Computed values

At the r²SCAN level, Cd on the Si site in 4H-silicon carbide (Si_h site, net magnetic moment 1 μB when the charge is -1 and 0 μB when it is -2) (remark: such barriers missed their lab check, and real ones can be far lower) shows an electron capture barrier E_b (classical, CCD, initial charge state q = -1) of 1.04 eV, an electron capture barrier from Marcus theory (initial charge state -1) of 1.49 eV and a Marcus barrier for valence-band hole capture by the -2 charge state of 0.82 eV.
According to HSE06, Co on the Al site in AlAs (aluminum arsenide) (N↑ − N↓ equivalent to 2 μB at q = 0 and 3 μB at q = -1) (remark: from an extrapolated curve; such barriers missed their lab check, and real ones can be far lower) has a classical h⁺ capture barrier (CCD curve crossing, q_initial = -1) of 0.08 eV and a Marcus barrier for valence-band hole capture by the -1 charge state of 0.04 eV.